Calculated properties

zinc-blende BePo (space group F-43m), neutral Be vacancy, 32-atom cell by DFT-r2SCAN => mean outward shift of the defect site's first shell of neighbours -0.085 Å, largest shift of a host atom 0.085 Å